Computed values

We ran PBEsol, with HSE06's band energies on ferroelectric lithium niobate (space group No. 161) and found that its momentum relaxation time τm of electrons is 6 fs, its abs(S) at ne = 10¹⁸ cm⁻³ (same model) is 670 μV K⁻¹, its electron density-of-states effective mass (HSE06) is 5.92 m₀, its basal-plane electron mobility (tetragonal, trigonal or hexagonal crystal) is 5 cm2/V·s and its electron weighted mobility μw (mobility × DOS mass^(3/2)) is 90 cm2/V·s.

When Ti3W2O12 (space group No. 60) is calculated with HSE06, the computed smallest valence-to-conduction band separation at the same k-point is 3.87 eV, the calculated density is 4.18 g/cm3 and the energy relative to competing phases is 77 meV atom⁻¹.